First-principles data

Ti3Se2 in I4/mmm | r2SCAN+rVV10 | maximum ρλ over the transport axes 347 ×10⁻¹⁶ Ω m²
tetragonal Sn<sub>6</sub>LaSr in P4/mmm, no. 123 | r2SCAN | maximum ρλ over the transport axes 13.5 ×10⁻¹⁶ Ω m²
Sc4NiPt3 in Pmmm | r2SCAN | maximum ρλ over the transport axes 9.11 ×10⁻¹⁶ Ω m²
Ni16GeP5 in P-1 | r2SCAN | maximum ρλ over the transport axes 38.2 ×10⁻¹⁶ Ω m²
orthorhombic Al<sub>5</sub>CuIrSr in Imm2, no. 44 | r2SCAN | maximum ρλ over the transport axes 24.5 ×10⁻¹⁶ Ω m²
Hf4ZnSnC2 in P-6m2 | r2SCAN | maximum ρλ over the transport axes 95.8 ×10⁻¹⁶ Ω m²
trigonal Al<sub>2</sub>GdSi<sub>2</sub> in P-3m1, no. 164 | r2SCAN | maximum ρλ over the transport axes 77.2 ×10⁻¹⁶ Ω m² | spin polarisation of the current 3 %
monoclinic Pt<sub>3</sub>RhNi<sub>6</sub> in P2<sub>1</sub>/m, no. 11 | r2SCAN | maximum ρλ over the transport axes 11.1 ×10⁻¹⁶ Ω m² | spin polarisation of the current 62 %